Computed values

r2SCAN-D4//PBE0-D3(BJ) gives the gas-phase reaction GeEtCl3 → GeEtCl2 + Cl a bond dissociation enthalpy at 298 K of 383.0 kJ mol⁻¹.
transition-state theory on r2SCAN+rVV10 gives the etch step (*Si)2SiF2 + HCl(g) → (*Si)SiClF2 + *SiH (HCl breaking the Si-Si back bond; once the site has reacted with 1 F2) on F-terminated Si(100)-(2×1) (one F per dimer atom) (A_cell = 1.18 nm²) (remark: this method missed its lab check on barriers) a log10 of the reaction rate per free site in s⁻¹ from the gas phase at 1 Torr and 25 °C of -20.8, a log10 of the reaction rate per free site in s⁻¹ from the gas phase at 1 Torr and 250 °C of -10.6, a log10 of the reaction rate per free site in s⁻¹ from the gas phase at 1 Torr and 600 °C of -5.0, a common logarithm of the rate coefficient in s⁻¹ for crossing the barrier from the adsorbed state at 25 °C of -14.8 and a common logarithm of the rate coefficient in s⁻¹ for crossing the barrier from the adsorbed state at 250 °C of -3.4.